DFT results

When Zn2SnSiSb3P (P1) is calculated with DFT-r2SCAN, the mean electron mass is 0.15 m_e.
We ran DFT-PBEsol on LaSbO4 (C2/c) and found that its mean electron mass is 0.45 m_e.
When BeCd₄S₂Te₃ (R3m) is calculated with DFT-r2SCAN, the mean electron mass is 0.13 m_e.
We ran DFT-r2SCAN on AlGa₃GeAs₂Se (Cm) (remark: doubtful) and found that its mean electron mass is 0.08 m_e.
We ran optPBE-vdW on MgCdZn₂Te₃S (Cm) and found that its mean electron mass is 0.12 m_e.
When Ba3ZnO4 (Cmmm) is calculated with DFT-PBEsol, the mean electron mass is 0.34 m_e.
When CsSiS₃ (P1̄) is calculated with HISS+SOC, the mean electron mass is 0.87 m_e.
When Ba₃Ga₄O₉ (R3̄m) is calculated with DFT-r2SCAN, the mean electron mass is 0.25 m_e.
When Cu₂PbGeCl₆ (R3̄) is calculated with r2SCAN+rVV10, the mean electron mass is 0.54 m_e.
We ran HSEsol on InZnRhO₄ (Imma) and found that its mean electron mass is 0.49 m_e.
We ran SCAN on CsNaSe (P6̄m2) and found that its mean electron mass is 0.28 m_e.
When KInH₂ (Cmcm) is calculated with DFT-r2SCAN, the mean electron mass is 0.13 m_e.
We ran vdW-DF-cx on Ba₂MgBi₂ (Cmc2₁) and found that its mean electron mass is 0.08 m_e.
When KNaO (Cmce) is calculated with DFT-PBEsol, the mean electron mass is 0.36 m_e.
When Zn₂Hg₃Te₅ (I4̄m2) is calculated with DFT-r2SCAN (remark: doubtful: the gap is so narrow that the bands may be inverted), the mean electron mass is 0.03 m_e.
When Na2Ga2SeTe3 (C2) is calculated with DFT-r2SCAN, the mean electron mass is 0.24 m_e.
We ran DFT-PBEsol on Ga₃AlBN₅ (R3m) and found that its mean electron mass is 0.26 m_e.
When K₃MoO₃F₃ (R3) is calculated with DFT-r2SCAN, the mean electron mass is 3.08 m_e.
We ran WC on Y₂Ag₂Te₃Se (Cm) and found that its mean electron mass is 0.60 m_e.
We ran DFT-HSE06 on Cd₅S₂SeTe₂ (R3m) and found that its mean electron mass is 0.12 m_e.
We ran DFT-HSE06 on In₄Ga₂As₃PSb₂ (P1) and found that its mean electron mass is 0.03 m_e.
We ran DFT-PBEsol on Rb₂P₅N (Fmmm) (remark: doubtful) and found that its mean electron mass is 0.55 m_e.
We ran TASK on Na₃Br₂Cl (Cmcm) and found that its mean electron mass is 0.40 m_e.
We ran optB88-vdW on Ca₂ZnTe₂S (Immm) and found that its mean electron mass is 0.68 m_e.